Relaxed structures from a DFT study of these cases:
- B on Si's site with added H near the interface of SiO2 on Si(001) (model 2)
- B on Si's site near the interface of SiO2 on Si(001) (model 2)

They can include metastable forms and reference structures, such as a clean host or a free molecule. Learned potentials proposed many of the starting structures, and made any amorphous part.

A periodic cell (BH6O84Si166, charge -1), relaxed in HSE06:
257
Lattice="12.1738 0 0 0 12.1738 0 0.0833 -0.0539 29.9199" pbc="T T T"
H 12.082 8.164 0.068
Si 9.032 6.937 0.227
Si 7.021 10.742 0.565
Si 4.099 5.258 0.685
O 7.825 7.92 0.697
Si 0.927 0.404 0.843
O 8.589 5.565 0.955
Si 10.039 3.005 1.116
O 3.902 6.808 1.093
Si 11.131 7.746 1.111
H 3.524 1.228 1.177
Si 12.172 4.095 1.244
O 2.041 11.429 1.177
Si 4.912 1.755 1.251
Si 10.905 11.637 1.289
O 2.986 9.103 1.909
Si 7.307 8.841 1.97
Si 6.148 0.049 2.238
Si 1.123 2.338 2.311
Si 8.728 4.59 2.263
Si 4.739 3.762 2.381
Si 3.544 7.657 2.44
Si 9.918 1.147 2.506
Si 12.039 6.069 2.484
Si 10.987 9.647 2.488
Si 2.511 10.563 2.48
Si 5.585 8.01 3.538
Si 6.733 4.274 3.558
Si 9.026 9.189 3.642
Si 4.352 11.497 3.636
Si 7.928 0.661 3.659
Si 2.954 3.009 3.687
Si 1.789 6.678 3.715
Si 10.267 5.46 3.845
Si 0.632 10.219 3.846
Si 11.644 1.815 3.892
Si 6.128 6.13 4.916
Si 3.677 1.169 4.987
Si 7.306 2.48 5.009
Si 4.938 9.721 5.042
Si 8.491 10.995 5.038
Si 2.389 4.84 5.06
Si 9.635 7.353 5.064
Si 0.046 12.107 5.141
Si 10.971 3.658 5.175
Si 1.222 8.428 5.184
Si 4.288 5.482 6.32
Si 1.894 0.566 6.427
Si 5.485 1.833 6.364
Si 9.111 3.036 6.441
Si 7.854 6.707 6.422
Si 11.5 7.889 6.447
Si 3.102 9.096 6.42
Si 6.706 10.364 6.425
Si 10.336 11.54 6.418
Si 0.618 4.274 6.498
Si 4.883 3.664 7.727
Si 6.097 0.018 7.752
Si 9.741 1.196 7.772
Si 1.253 2.402 7.78
Si 8.502 4.877 7.777
Si 12.145 6.093 7.83
Si 3.682 7.273 7.758
Si 7.281 8.534 7.784
Si 10.94 9.73 7.794
Si 2.483 10.925 7.785
Si 7.925 0.588 9.12
Si 11.587 1.781 9.124
Si 3.07 3.042 9.124
Si 6.69 4.254 9.135
Si 1.835 6.72 9.132
Si 5.467 7.92 9.144
Si 9.111 9.122 9.137
Si 0.623 10.337 9.125
Si 4.294 11.576 9.128
Si 10.321 5.466 9.165
Si 3.673 1.208 10.498
Si 7.293 2.393 10.471
Si 10.948 3.602 10.466
Si 2.448 4.88 10.463
Si 6.107 6.103 10.486
Si 9.732 7.321 10.502
Si 1.232 8.542 10.515
Si 4.873 9.763 10.496
Si 8.531 10.951 10.497
Si 12.198 12.14 10.518
Si 9.123 2.964 11.815
Si 0.604 4.256 11.785
Si 4.28 5.49 11.822
Si 6.7 10.372 11.844
Si 1.864 0.572 11.877
Si 5.491 1.798 11.87
Si 7.919 6.731 11.864
Si 11.553 7.946 11.861
Si 3.051 9.194 11.873
Si 10.367 11.508 11.877
Si 1.26 2.452 13.133
Si 8.506 4.819 13.1
Si 12.135 6.075 13.128
Si 3.698 7.346 13.145
Si 9.715 1.142 13.214
Si 4.913 3.665 13.175
Si 7.35 8.605 13.22
Si 10.992 9.732 13.329
Si 6.036 12.129 13.261
Si 2.438 10.956 13.353
Si 11.612 1.796 14.439
Si 1.815 6.735 14.374
Si 3.086 3.061 14.491
Si 6.743 4.276 14.535
Si 10.289 5.418 14.458
Si 5.527 7.953 14.518
Si 7.869 0.526 14.595
Si 9.139 9.168 14.693
Si 0.613 10.355 14.775
Si 4.274 11.514 14.753
Si 2.606 5.012 15.695
Si 11.016 3.599 15.774
Si 6.329 6.199 15.842
Si 9.399 7.107 15.848
Si 3.679 1.312 15.945
Si 7.376 2.438 15.858
Si 12.18 0.168 16.02
Si 1.177 8.347 15.962
Si 4.85 9.57 16.102
Si 8.498 10.992 16.141
O 7.875 6.655 16.412
Si 0.671 4.49 16.934
Si 9.355 2.616 17.135
Si 4.261 5.941 17.141
Si 11.49 7.28 17.096
Si 10.114 0.292 17.222
Si 5.52 2.084 17.231
Si 1.822 0.972 17.343
Si 3.242 8.151 17.259
O 12.129 5.848 17.543
Si 6.737 10.002 17.517
O 5.307 3.492 17.964
H 2.199 12.006 18.217
O 5.905 0.934 18.319
Si 1.652 3.103 18.509
O 11.306 8.019 18.521
O 9.119 3.402 18.58
B 4.364 4.314 18.673
O 3.108 3.657 18.883
O 2.968 8.512 18.852
Si 6.016 11.656 18.998
O 9.975 10.161 19.103
Si 7.235 8.407 19.328
O 6.247 7.113 19.425
O 8.8 7.902 19.431
Si 10.526 11.655 19.372
Si 10.236 8.64 19.527
O 4.573 11.298 19.645
O 12.095 11.695 19.826
O 0.748 3.083 19.866
O 4.92 4.824 19.882
Si 8.989 3.206 20.182
O 7.095 11.726 20.214
Si 2.945 8.244 20.445
O 8.002 1.972 20.481
Si 5.353 6.229 20.482
H 6.97 9.207 20.546
O 9.685 0.009 20.657
O 10.457 2.868 20.754
O 2.366 12.102 20.805
O 4.044 7.13 20.877
O 1.437 7.877 20.92
Si 8.167 0.457 20.997
O 8.36 4.462 20.993
O 10.97 8.653 20.958
Si 3.685 11.168 20.977
Si 12.014 2.793 21.146
Si 0.786 12.096 21.144
O 3.291 9.627 21.203
O 0.263 1.338 21.705
Si 12.196 7.898 21.695
O 6.282 5.881 21.794
O 11.7 6.368 21.809
Si 7.343 4.74 22.237
O 0.064 3.838 22.345
O 0.606 11.004 22.294
O 4.557 11.616 22.257
H 7.958 0.337 22.443
O 6.623 3.351 22.7
Si 11.962 5.288 22.962
O 0.119 8.633 23.15
Si 12.207 10.201 23.546
O 8.184 5.21 23.559
O 4.978 1.532 23.708
Si 4.599 -0.029 23.769
O 1.092 5.786 23.753
O 10.693 10.718 23.81
Si 6.106 2.621 24.044
O 10.75 5.323 24.014
O 3.146 11.91 24.441
Si 9.361 4.8 24.596
O 9.508 3.188 24.737
O 5.703 11.389 24.662
O 7.301 1.862 24.849
O 8.193 10.619 24.805
O 5.57 6.354 24.948
O 0.957 10.488 24.854
O 5.438 3.739 24.99
O 3.195 5.22 25.021
O 6.302 8.87 24.989
Si 9.71 11.093 25.033
O 9.635 0.538 25.209
Si 1.615 5.407 25.211
Si 8.81 1.917 25.44
Si 6.714 10.379 25.38
Si 4.714 5.082 25.461
Si 2.363 10.98 25.492
O 0.941 3.989 25.656
Si 6 7.585 25.896
O 3.275 9.712 25.912
O 9.134 5.469 26.061
O 1.258 6.627 26.22
O 10.294 10.207 26.251
O 2.881 2.446 26.556
Si 1.357 2.914 26.797
O 7.31 7.221 26.766
O 0.421 1.568 26.868
O 4.796 7.884 26.93
O 2.109 11.764 26.879
O 8.774 2.207 27.029
O 6.657 10.53 27.011
O 4.725 5.113 27.079
H 3.598 2.622 27.17
Si 8.231 6.007 27.288
Si 3.696 8.99 27.303
O 11.992 8.509 27.515
Si 1.062 7.434 27.607
Si 11.108 9.883 27.593
Si 0.882 0.232 27.695
O 7.279 4.779 27.773
O 11.991 11.21 27.885
O 2.392 8.3 27.957
O 5.391 2.89 28.097
Si 5.74 4.48 28.142
O 1.166 3.69 28.185
O 5.467 0.268 28.304
O 4.409 10.024 28.339
Si 5.816 10.848 28.384
O 9.279 0.156 28.537
Si 8.859 1.718 28.548
O 9.102 6.572 28.539
O 0.883 6.279 28.746
O 9.989 9.792 28.783
Si 5.835 1.654 29.059
O 1.267 0.726 29.192
O 7.429 1.804 29.286
Si 1.284 4.798 29.329
O 9.836 2.654 29.428
O 5.445 5.117 29.587
Si 9.384 11.094 29.615
O 2.84 4.762 29.818

A periodic cell (BH7O84Si166), relaxed in r2SCAN:
258
Lattice="12.1738 0 0 0 12.1738 0 0.0833 -0.0539 29.9199" pbc="T T T"
H 12.132 8.177 0.046
Si 9.068 6.942 0.188
Si 7.024 10.742 0.54
Si 4.123 5.256 0.665
O 7.858 7.927 0.659
Si 0.939 0.404 0.819
O 8.614 5.566 0.912
H 3.528 1.234 1.133
Si 10.063 3.005 1.085
O 3.904 6.81 1.058
Si 11.168 7.751 1.077
O 2.053 11.422 1.144
Si 4.915 1.761 1.222
Si 0.028 4.091 1.209
Si 10.912 11.64 1.258
Si 7.326 8.837 1.938
O 3.002 9.103 1.885
Si 6.153 0.054 2.214
Si 8.743 4.593 2.227
Si 1.141 2.335 2.295
Si 4.747 3.763 2.368
Si 3.559 7.654 2.415
Si 9.929 1.149 2.482
Si 12.064 6.066 2.452
Si 11.003 9.649 2.46
Si 2.523 10.565 2.456
Si 6.749 4.277 3.535
Si 5.601 8.004 3.514
Si 7.938 0.661 3.636
Si 9.043 9.187 3.619
Si 4.362 11.498 3.62
Si 2.967 3.009 3.679
Si 1.807 6.676 3.696
Si 10.285 5.462 3.815
Si 0.645 10.221 3.827
Si 11.656 1.814 3.874
Si 6.144 6.129 4.902
Si 3.69 1.168 4.979
Si 7.321 2.48 4.991
Si 9.654 7.351 5.046
Si 4.953 9.718 5.025
Si 8.505 10.994 5.019
Si 2.405 4.843 5.051
Si 0.061 12.107 5.13
Si 10.985 3.66 5.156
Si 1.237 8.43 5.168
Si 4.304 5.484 6.313
Si 1.907 0.565 6.422
Si 5.5 1.833 6.355
Si 9.126 3.038 6.426
Si 7.872 6.707 6.41
Si 11.517 7.89 6.436
Si 3.116 9.096 6.411
Si 6.721 10.363 6.414
Si 10.349 11.541 6.407
Si 0.631 4.274 6.487
Si 6.112 0.016 7.747
Si 4.898 3.664 7.722
Si 9.755 1.199 7.764
Si 1.266 2.403 7.774
Si 8.517 4.876 7.768
Si 12.162 6.093 7.822
Si 3.7 7.276 7.756
Si 7.301 8.534 7.78
Si 10.955 9.732 7.788
Si 2.497 10.924 7.784
Si 7.939 0.594 9.118
Si 11.601 1.782 9.122
Si 3.084 3.042 9.121
Si 6.705 4.255 9.132
Si 1.852 6.719 9.131
Si 5.487 7.922 9.146
Si 9.13 9.124 9.141
Si 0.635 10.338 9.128
Si 4.308 11.575 9.133
Si 10.337 5.464 9.158
Si 3.684 1.21 10.503
Si 7.306 2.398 10.475
Si 10.965 3.604 10.467
Si 2.465 4.878 10.467
Si 6.125 6.103 10.491
Si 9.753 7.315 10.503
Si 1.246 8.539 10.519
Si 4.892 9.762 10.508
Si 8.548 10.96 10.501
Si 0.034 12.143 10.525
Si 9.139 2.97 11.819
Si 0.622 4.254 11.794
Si 4.298 5.487 11.83
Si 1.875 0.574 11.888
Si 5.5 1.803 11.878
Si 7.94 6.732 11.869
Si 11.573 7.932 11.872
Si 3.064 9.187 11.883
Si 6.721 10.388 11.856
Si 10.377 11.519 11.894
Si 8.54 4.826 13.113
Si 9.719 1.159 13.235
Si 1.264 2.451 13.152
Si 4.926 3.664 13.196
Si 12.165 6.065 13.156
Si 3.714 7.335 13.16
Si 7.385 8.617 13.222
Si 10.999 9.721 13.328
Si 6.049 12.146 13.282
Si 2.45 10.951 13.36
Si 1.849 6.707 14.421
Si 11.613 1.81 14.469
Si 3.094 3.05 14.516
Si 6.772 4.279 14.541
Si 10.315 5.424 14.492
Si 5.552 7.986 14.506
Si 7.869 0.561 14.633
Si 9.161 9.177 14.719
Si 0.62 10.326 14.766
Si 4.28 11.518 14.768
Si 11.024 3.61 15.831
Si 2.611 4.969 15.768
Si 6.396 6.233 15.794
Si 7.394 2.48 15.926
Si 9.446 7.122 15.885
Si 12.147 0.118 15.997
Si 3.655 1.3 15.978
Si 1.202 8.335 15.985
Si 4.88 9.584 16.118
Si 8.5 11.01 16.159
O 7.908 6.668 16.437
Si 0.68 4.479 17.029
Si 4.327 6.011 17.068
Si 10.117 0.282 17.247
Si 5.5 2.082 17.243
Si 9.383 2.614 17.231
Si 11.533 7.283 17.156
Si 1.767 0.866 17.333
Si 3.262 8.205 17.294
Si 6.75 10.03 17.544
O 12.17 5.854 17.652
O 5.151 3.434 18.084
H 2.147 11.901 18.21
O 5.903 0.963 18.351
B 4.816 4.67 18.532
O 11.362 8.102 18.544
Si 1.297 2.861 18.586
O 9.189 3.346 18.717
O 2.985 8.539 18.885
Si 5.973 11.668 19.016
O 9.882 10.173 19.172
O 2.626 3.352 19.419
O 8.838 7.853 19.383
Si 7.31 8.478 19.361
Si 10.473 11.662 19.401
O 6.236 7.256 19.524
Si 10.241 8.655 19.544
O 0.055 2.717 19.644
O 4.493 11.349 19.613
O 5.034 4.96 19.841
H 3.144 2.721 19.927
O 12.032 11.652 19.895
Si 8.845 3.203 20.297
O 7.01 11.716 20.266
O 7.804 1.989 20.501
Si 2.907 8.299 20.483
O 9.604 0.103 20.628
Si 5.361 6.372 20.577
H 7.176 9.287 20.591
O 2.309 0.004 20.813
O 3.991 7.169 20.934
O 1.401 7.923 20.93
Si 8.074 0.482 21.023
O 8.164 4.519 20.956
O 10.94 8.681 20.993
Si 3.635 11.233 20.974
Si 11.765 2.69 21.192
O 10.164 2.862 21.174
O 3.252 9.691 21.223
Si 0.73 12.081 21.201
Si 12.163 7.91 21.721
O 0.149 1.294 21.797
O 11.68 6.374 21.775
O 6.209 5.962 21.905
O 0.158 3.859 22.139
O 4.537 11.703 22.221
Si 7.272 4.789 22.295
O 0.657 10.955 22.331
H 7.917 0.351 22.474
O 6.547 3.404 22.753
Si 11.992 5.249 22.877
O 0.091 8.605 23.192
O 8.193 5.236 23.561
Si 12.204 10.179 23.584
O 4.92 1.564 23.74
O 1.115 5.742 23.686
Si 4.569 -0.006 23.763
O 10.695 10.734 23.797
O 10.78 5.21 23.929
Si 6.069 2.628 24.096
O 3.111 11.889 24.409
Si 9.384 4.772 24.569
O 5.687 11.395 24.621
O 9.474 3.159 24.703
O 7.273 1.827 24.844
O 8.181 10.617 24.762
O 6.283 8.872 24.941
O 0.943 10.457 24.901
O 3.199 5.221 25.011
O 5.579 6.34 24.955
Si 9.698 11.084 25.024
O 5.442 3.732 25.082
O 9.623 0.527 25.221
Si 1.611 5.391 25.168
Si 6.7 10.38 25.342
Si 8.785 1.9 25.436
Si 4.705 5.09 25.499
Si 2.371 10.957 25.496
O 0.94 3.967 25.605
Si 6.029 7.591 25.874
O 3.311 9.697 25.881
O 9.198 5.461 26.031
O 1.233 6.619 26.162
O 10.278 10.178 26.229
O 2.91 2.449 26.488
Si 1.379 2.897 26.75
O 7.376 7.245 26.696
O 0.446 1.547 26.82
O 4.849 7.893 26.938
O 2.144 11.745 26.886
O 8.75 2.222 27.018
O 6.649 10.528 26.973
H 3.62 2.6 27.121
O 4.7 5.146 27.116
Si 8.272 6.018 27.241
Si 3.72 8.982 27.285
O 11.997 8.494 27.485
Si 1.068 7.419 27.564
Si 11.111 9.868 27.568
Si 0.895 0.221 27.672
O 7.29 4.808 27.716
O 11.995 11.201 27.846
O 2.407 8.278 27.91
O 5.43 2.904 28.067
O 1.198 3.672 28.14
Si 5.761 4.499 28.134
O 5.489 0.283 28.268
O 4.402 10.04 28.322
Si 5.818 10.855 28.357
O 9.282 0.147 28.493
Si 8.867 1.713 28.532
O 9.14 6.578 28.498
O 0.904 6.258 28.702
O 9.996 9.779 28.765
Si 5.855 1.666 29.039
O 1.271 0.732 29.166
O 7.449 1.806 29.296
Si 1.319 4.781 29.288
O 9.868 2.645 29.394
O 5.499 5.115 29.597
Si 9.388 11.09 29.586
O 2.883 4.748 29.764

A periodic cell (BH7O84Si166, charge +1, net moment 1 μB), relaxed in r2SCAN:
258
Lattice="12.1738 0 0 0 12.1738 0 0.0833 -0.0539 29.9199" pbc="T T T"
H 12.129 8.182 0.066
Si 9.059 6.935 0.196
Si 7.013 10.737 0.543
Si 4.109 5.249 0.666
O 7.851 7.92 0.676
Si 0.93 0.399 0.817
O 8.605 5.561 0.925
H 3.523 1.228 1.139
Si 10.053 2.997 1.09
O 3.891 6.802 1.072
Si 11.157 7.746 1.084
Si 4.911 1.753 1.22
Si 0.016 4.085 1.218
O 2.038 11.416 1.159
Si 10.902 11.635 1.264
Si 7.314 8.837 1.94
O 2.984 9.096 1.906
Si 6.143 0.046 2.217
Si 8.732 4.585 2.234
Si 1.131 2.328 2.298
Si 4.739 3.756 2.367
Si 3.546 7.647 2.423
Si 9.915 1.14 2.489
Si 12.052 6.061 2.458
Si 10.986 9.643 2.466
Si 2.509 10.561 2.467
Si 6.736 4.273 3.537
Si 5.591 8.001 3.527
Si 7.924 0.659 3.643
Si 9.025 9.186 3.633
Si 4.352 11.499 3.628
Si 2.957 3.005 3.677
Si 1.789 6.669 3.708
Si 10.272 5.457 3.823
Si 0.623 10.219 3.84
Si 11.644 1.813 3.877
Si 6.133 6.125 4.906
Si 3.676 1.167 4.983
Si 7.307 2.48 4.995
Si 9.64 7.348 5.048
Si 4.936 9.716 5.029
Si 8.487 10.993 5.027
Si 2.397 4.835 5.054
Si 0.042 12.104 5.137
Si 10.975 3.658 5.162
Si 1.224 8.424 5.173
Si 4.289 5.487 6.318
Si 1.892 0.573 6.424
Si 5.486 1.839 6.357
Si 9.109 3.043 6.428
Si 7.854 6.712 6.417
Si 11.495 7.892 6.445
Si 3.096 9.1 6.42
Si 6.701 10.37 6.422
Si 10.331 11.546 6.417
Si 0.618 4.278 6.491
Si 4.887 3.669 7.724
Si 6.091 0.024 7.751
Si 9.737 1.205 7.768
Si 1.253 2.408 7.779
Si 8.507 4.883 7.77
Si 12.151 6.095 7.826
Si 3.684 7.276 7.76
Si 7.279 8.539 7.781
Si 10.936 9.732 7.794
Si 2.476 10.927 7.789
Si 7.919 0.605 9.118
Si 11.582 1.797 9.123
Si 3.07 3.055 9.121
Si 6.688 4.27 9.133
Si 1.831 6.731 9.135
Si 9.104 9.136 9.144
Si 0.615 10.352 9.133
Si 4.288 11.591 9.134
Si 10.317 5.476 9.164
Si 5.462 7.933 9.152
Si 12.187 -0.016 10.524
Si 3.669 1.225 10.503
Si 7.297 2.415 10.47
Si 10.949 3.615 10.474
Si 2.449 4.888 10.466
Si 6.11 6.114 10.492
Si 9.73 7.328 10.503
Si 1.225 8.549 10.521
Si 4.87 9.774 10.51
Si 8.526 10.97 10.5
Si 9.118 2.984 11.831
Si 0.602 4.271 11.796
Si 4.271 5.509 11.83
Si 1.857 0.597 11.881
Si 5.492 1.828 11.87
Si 7.915 6.744 11.876
Si 11.541 7.964 11.865
Si 3.037 9.216 11.882
Si 6.7 10.4 11.854
Si 10.353 11.544 11.888
Si 8.518 4.838 13.126
Si 12.127 6.09 13.134
Si 9.705 1.171 13.249
Si 1.254 2.468 13.153
Si 4.917 3.69 13.186
Si 3.688 7.36 13.156
Si 7.362 8.626 13.225
Si 6.046 -0.003 13.264
Si 10.975 9.756 13.32
Si 2.425 10.979 13.356
Si 1.788 6.769 14.391
Si 11.607 1.827 14.479
Si 3.087 3.079 14.51
Si 10.3 5.431 14.495
Si 5.517 8.013 14.51
Si 7.852 0.562 14.647
Si 6.741 4.298 14.561
Si 9.146 9.194 14.711
Si 4.275 11.566 14.731
Si 0.583 10.39 14.762
Si 2.57 5.022 15.702
Si 11.03 3.622 15.837
Si 6.383 6.258 15.822
Si 7.373 2.488 15.927
Si 9.432 7.136 15.872
Si 12.144 0.168 16.041
Si 3.663 1.321 15.964
Si 1.129 8.401 15.959
Si 4.863 9.659 16.087
Si 8.482 10.995 16.177
O 7.894 6.695 16.439
Si 4.224 6.209 16.928
Si 0.696 4.505 17.026
Si 9.368 2.623 17.212
Si 11.497 7.3 17.152
Si 3.192 8.35 17.212
Si 10.098 0.279 17.282
Si 5.51 2.027 17.276
Si 1.807 0.919 17.356
Si 6.738 9.945 17.549
O 12.18 5.884 17.62
O 5.176 3.347 18.181
H 2.203 11.952 18.222
O 5.965 0.853 18.297
H 4.019 5.734 18.306
Si 1.571 2.986 18.588
O 11.277 8.069 18.551
O 9.163 3.399 18.662
O 2.974 8.542 18.834
Si 6.02 11.588 19.033
B 4.327 3.835 19.141
O 3.018 3.441 19.21
O 9.854 10.144 19.191
Si 7.18 8.274 19.335
O 6.224 6.937 19.412
O 8.762 7.828 19.448
Si 10.474 11.62 19.436
Si 10.175 8.62 19.576
O 4.542 11.296 19.632
O 0.516 2.937 19.815
O 12.05 11.618 19.864
O 4.842 4.684 20.078
Si 8.93 3.185 20.258
O 7.076 11.669 20.264
Si 2.921 8.243 20.432
O 7.912 1.951 20.465
Si 5.31 6.16 20.543
H 6.848 9.061 20.546
O 9.652 0.034 20.705
O 3.99 7.076 20.826
O 2.335 12.071 20.791
O 1.401 7.902 20.877
Si 8.118 0.452 21.038
O 10.342 2.825 20.95
O 8.271 4.462 21.006
O 10.915 8.612 21.002
Si 3.67 11.156 20.983
Si 11.925 2.708 21.215
O 3.317 9.6 21.21
Si 0.76 12.028 21.176
Si 12.176 7.862 21.698
O 0.214 1.259 21.754
O 11.729 6.312 21.763
O 6.229 5.877 21.862
O 4.55 11.635 22.241
O 0.124 3.795 22.331
Si 7.305 4.732 22.296
O 0.64 10.914 22.311
H 7.904 0.366 22.484
O 6.59 3.335 22.734
Si 11.986 5.248 22.941
O 0.108 8.563 23.167
O 8.17 5.21 23.589
Si 12.203 10.135 23.569
O 4.938 1.527 23.737
O 1.106 5.77 23.732
Si 4.573 -0.04 23.773
O 10.692 10.682 23.796
O 10.753 5.279 23.966
Si 6.088 2.591 24.087
O 3.109 11.868 24.412
Si 9.374 4.769 24.591
O 9.497 3.153 24.699
O 5.682 11.374 24.655
O 8.184 10.612 24.772
O 7.293 1.808 24.853
O 5.577 6.331 24.949
O 0.941 10.423 24.885
O 3.205 5.188 25.011
O 6.294 8.855 24.962
Si 9.706 11.065 25.021
O 5.458 3.715 25.051
O 9.648 0.512 25.206
Si 1.623 5.385 25.196
Si 8.811 1.886 25.428
Si 6.708 10.364 25.358
Si 4.717 5.068 25.482
Si 2.36 10.934 25.491
O 0.938 3.966 25.626
Si 6.019 7.572 25.884
O 3.298 9.677 25.893
O 9.182 5.435 26.06
O 1.268 6.608 26.203
O 10.279 10.171 26.24
O 2.894 2.425 26.524
O 7.354 7.216 26.723
O 0.43 1.54 26.832
Si 1.365 2.889 26.766
O 4.834 7.874 26.944
O 2.122 11.726 26.879
O 8.779 2.207 27.013
O 6.665 10.511 26.993
H 3.611 2.614 27.138
O 4.714 5.125 27.102
Si 8.261 5.998 27.264
Si 3.713 8.969 27.296
O 11.998 8.486 27.503
Si 1.073 7.416 27.592
Si 11.109 9.858 27.577
Si 0.884 0.21 27.673
O 7.295 4.782 27.756
O 2.405 8.278 27.949
O 11.984 11.193 27.87
O 5.414 2.893 28.077
Si 5.757 4.486 28.139
O 1.173 3.665 28.158
O 5.485 0.27 28.274
O 4.404 10.027 28.328
Si 5.815 10.843 28.357
O 9.277 0.135 28.502
Si 8.869 1.704 28.528
O 9.134 6.571 28.513
O 0.89 6.259 28.734
O 9.99 9.764 28.777
Si 5.853 1.654 29.035
O 1.27 0.721 29.169
O 7.447 1.8 29.287
Si 1.303 4.776 29.298
O 9.865 2.631 29.405
O 5.48 5.113 29.597
Si 9.381 11.077 29.587
O 2.866 4.738 29.779
